compound; symmetry; case; functional; remark; result
Sb2Se2Te; -; sheet, +3% biaxial strain in its plane; PBE; doubtful; CBM depth below vacuum 4.78 eV
Hf3ZrN4; C2/m; -3% biaxial strain in the (010) plane; PBE; -; "lattice parameter a 10.36 Å; b-axis lattice constant 3.289 Å; cell parameter along the c axis 5.412 Å; ρ_calc 12.49 g cm⁻³; mean nearest-neighbour distance 2.200 Å; shortest N–neighbor distance in the first coordination shell 2.189 Å"